Simulation summary

Q: What does DFT-PBEsol give for a neutral Al interstitial in In2GaAl2P5 [Cm] (30-atom cell) (remark: doubtful)?
A: The total magnetization of the cell is 0.235 Bohr magnetons and the maximum local spin moment is 0.008 Bohr magnetons.

Task: estimate the PW91 result for the (111) surface of cubic SrF2 (6.6 Å thick).
Answer: calculated E_g (direct) 6.864 eV